Computed values

1. orthorhombic ordered Hf0.5Ti1.5Pt3Ni3 (space group Fmm2, orthorhombic): MACE-MPA-0 (machine-learned potential) formation enthalpy -0.73 eV per atom
2. delafossite AgInO2 (space group R-3m, rhombohedral), Sb incorporated on the In sublattice (Sb_In), Sb doping level: 7.69%: r2SCAN meta-GGA cell parameter a 3.284 Å, lattice parameter c 19.14 Å, average of the 6 shortest interatomic distances from the doping site 2.050 Å, volume change per atom 0.954 %
3. tetragonal NbMo4 (space group I4/m, tetragonal), Hf incorporated on the Nb sublattice (Hf_Nb), 1-in-5 replacement: DFT (PBEsol) electronic density of states near the Fermi level (within about 0.4 eV) 0.549 states/eV per atom
4. tetragonal NbMo (space group P4/nmm, tetragonal), (100) face, 9.0-Å-thick slab: vdW-DF3-opt2 (remark: doubtful) electronic density of states near the Fermi level (within about 0.2 eV) 0.949 states/eV per atom
5. trigonal La2LuScO6 (space group P3m1, trigonal): HSE06 hybrid DFT theoretical Eg (direct) 5.340 eV
6. Ti4AuZn (space group P4/mmm), (110) surface, 6.4 Å film: r2SCAN+SOC electronic density of states near the Fermi level (within about 0.2 eV) 1.498 states/eV per atom
7. monoclinic ZnPSeS2 (space group C2/m, monoclinic): PET-OMAD-S+D3(BJ) (machine-learned potential) V/N 19.1 Å^3/atom
8. trigonal Ge2Sb2Se5 (space group P-3m1, trigonal), isolated sheet, 2-layer-thick film: r2SCAN+rVV10 average nearest-neighbour interatomic distance 2.789 Å, thickness t measured between outermost atomic centres 29.53 Å, average interlayer distance d 16.21 Å